| compound | space group | functional | G_H [GPa] | VRH Young's modulus [GPa] | ν_H |
|---|---|---|---|---|---|
| iridium palladium silicide IrPdSi₂ | Pmn2₁ | PET-OMAD-S (machine-learned potential) | 84.36 | 221.4 | 0.312 |